At the r²SCAN level, a Si dangling bond (backed by two Si and one O) near the interface of SiO2 on Si(001) under 1.5% biaxial compression (Si side of interface 2, d = 0.8 Å) (remark: one site in one model; the same calculation in HSE06 failed its lab check) shows a (+1/0) charge transition level above the Si VBM of 0.20 eV.